Calculated properties

A Si atom (in C3H9OSi; bonded to O and 2 C, and to O of the surface) of the adsorbed product of the step O-SiMe3* + H2O2 → O-SiMe2(OMe)* + H2O (earlier: SiMe3(NMe2) binds at O-H and loses NMe2 as HNMe2) on α-cristobalite SiO2(101) with 4.9 single silanols per nm² (coverage 0.61 per nm²) was studied in HSE06 ΔSCF on r2SCAN+rVV10 geometries (remark: not checked against measurements; the product may have lower forms), where its Si 2p3/2 binding energy shift with respect to Si bound to one N and 3 C in gaseous (dimethylamino)trimethylsilane equals 1.49 eV.

The reaction Si-N + HCl → Si-Cl + H-N of one molecule with one Si-N bond in a-SiCN:H with 39 at.% H (modeled as Si₃₆N₂₂C₂₈H₅₄) (one typical site, r(Si–N) = 1.77 Å, CN of attacked Si = 1 N + 3 C, CN of leaving N = 3 Si, θ(Si–N–Si) = 113°, 119° from the reacting bond) was studied in PBE0-D3(BJ) on r2SCAN+rVV10 geometries (remark: the same calculation in r2SCAN+rVV10 missed its lab check on reaction energies; the glass is a bond-switching model), where its energy of the product minus that of the free molecule plus the empty glass equals 0.70 eV.

Within r2SCAN+rVV10, a single copper adatom on copper (111) with tantalum on a quarter of the top-layer lattice sites (remark: not checked against measurements; the added element's arrangement is assumed) is found to have a hopping diffusion barrier E_hop along the lowest-barrier direction of 0.399 eV and an adatom–surface atom exchange barrier, Eex of 0.433 eV.

the gas-phase protolysis SiH3N(CH3)2 + N2H4 → SiH2(N(CH3)2)(NHNH2) + H2 was studied in PW6B95-D3(BJ)//ωB97X-D3(BJ) (remark: the same calculation in ωB97M-V missed its lab check on activation energies), where its ΔH‡(298 K) relative to separated reactants on the singlet surface equals 128.5 kJ mol⁻¹.

an O vacancy near the interface of SiO2 on Si0.5Ge0.5(001) strained to Si (0.9 Å into the Si0.5Ge0.5 from interface 1, total charge 0, reaction: Si-Si + H2 → Si-H + H-Si) was studied in r2SCAN+rVV10 (remark: one path at one site in one model; the reactants have a lower arrangement; not checked against measurements), where its initial-state energy relative to the isolated neutral site and gas-phase H₂ equals 0.09 eV.

F on O's site in amorphous In-Ga-Zn oxide (In:Ga:Zn = 3:1:1) (at an O site originally bonded to In at 2.12 Å, In at 2.24 Å, In at 2.34 Å, In at 2.37 Å) was studied in HSE06 (relaxed in HSE06) (remark: a learned potential made the glass; not checked against measurements; one site in one model; a lower form of another sort isn't counted), where its energy change on filling the oxygen vacancy from ½F₂ (charge 0 before and +1 after, Fermi level at the conduction band edge, negative if favourable) equals -4.52 eV and its energy change on filling the oxygen vacancy from ½F₂ (charge +2 before and +1 after, Fermi level at the conduction band edge, negative if favourable) equals -3.54 eV.

Within scalar-relativistic r2SCAN, an isolated neutral La–Tl atom pair (unrestricted formalism, lowest electronic state obtained) is found to have an expectation value of the total spin-squared operator S² at r = 1.5 Å of 0.00, an expectation value of the total spin-squared operator S² at r = 1.6 Å of 0.00, an expectation value of the total spin-squared operator S² at r = 1.8 Å of 0.00, an expectation value of the total spin-squared operator S² at r = 2 Å of 0.00, an expectation value of the total spin-squared operator S² at r = 2.2 Å of 0.00 and an expectation value of the total spin-squared operator S² at r = 2.4 Å of 2.02.

oxidation by aqueous HO₂⁻ of the Si–H bond in silicon modeled as a Si(SiH₃)F₂–H cluster (3 extra explicit H2O, [etchant] = 1 M, multistep oxidation pathway) was studied in PBE0-D3(BJ)/SMD//B3LYP-D4 (remark: this method missed its lab check), where its ΔG‡(25 °C, largest rise from reactants or any earlier minimum) equals 51.0 kJ mol⁻¹ and its log10 of the Eyring rate constant per bond (s⁻¹) at 25 °C and 1 M etchant equals 3.9.

Within DD-PBE0 on r2SCAN geometries, an excess Cu atom in non-crystalline ZrO₂ (charge state +2, EF at midgap, averaged over the lowest-energy site of each cell) (remark: not checked against measurements; a learned potential made the glass) is found to have an E_sol (ref. free Cu atom) of -2.96 eV.

Within r2SCAN+rVV10, the reaction ZnEt2 → ZnEt* + Et* (ZnEt2 = diethylzinc) at a full inhibitor layer of aniline (bound by aniline → C6H6N* + ½ H2; 2.6 per nm²), less one molecule per cell, on pristine Mo(110) (surface cell area 1.54 nm²) (remark: not checked against measurements) is found to have a reaction energy with the products still adsorbed, referenced to the separated reactants of -2.46 eV.

tetragonal (P42/nmc) HfO2 with Y on 6.25% of the cation sites, Sc on 6.25% of the cation sites and compensating vacancies on 3.12% of the O sites (stress-free, one quasi-random Hf28Y2Sc2O62 cell) was studied in r2SCAN (remark: not checked against measurements; the tetragonal cell is distorted, and is tetragonal only on average), where its min(apc, bpc, cpc) equals 5.102 angstrom, its intermediate pseudocubic lattice constant equals 5.106 angstrom and its largest of the three pseudocubic cell lengths equals 5.138 angstrom.

Within r2SCAN+rVV10, the Al(In) defect in InP is found to have a QTAIM charge of the Al atom with the defect in the 0 charge state of 2.19 e.

wurtzite-structure AlN containing 4.17 at.% magnesium and 4.17 at.% zirconium relative to total cations (fully relaxed, single Al₄₄Mg₂Zr₂N₄₈ SQS) was studied in r2SCAN+rVV10, where its ECN(N) equals 3.9 and its average bond length of N equals 1.901 angstrom.

an isolated neutral Cl–Cd atom pair (lowest electronic state found, relative to the separated-atom limit) was studied in scalar-relativistic LDA (remark: not checked against measurements), where its interatomic potential energy U(r) at r = 0.7 Å equals 515.1 eV, its interatomic potential energy U(r) at r = 0.8 Å equals 305.3 eV, its interatomic potential energy U(r) at r = 0.9 Å equals 185.7 eV, its interatomic potential energy U(r) at r = 1 Å equals 116.9 eV, its interatomic potential energy U(r) at r = 1.1 Å equals 75.60 eV and its interatomic potential energy U(r) at r = 1.2 Å equals 49.41 eV.

Within scalar-relativistic MP2, an isolated pair of neutral N and O atoms (lowest electronic state found, classical scattering by the repulsive part of the potential, by centre-of-mass energy) (remark: not checked against measurements) is found to have a momentum-transfer cross section at 100 eV of 1.14 Å², a momentum-transfer cross section at 300 eV of 0.657 Å², a momentum-transfer cross section at 1000 eV of 0.264 Å² and a momentum-transfer cross section at 3000 eV of 0.0883 Å².

Within r2SCAN, the Pd(Si) defect in zinc blende Ge₀.₅Si₀.₅ [F4̄3m] (modeled as ordered, uncharged defect) (remark: rough, as its electronic state depends on the k-points) is found to have a minimum palladium–germanium separation r_min of 2.40 angstrom, a 2nd shortest Pd-Ge interatomic distance around Pd of 2.40 angstrom, an interatomic distance r(Pd–Ge) to the 3rd closest Ge atom of 2.41 angstrom and a separation between palladium and its 4th closest neighboring germanium atom of 2.43 angstrom.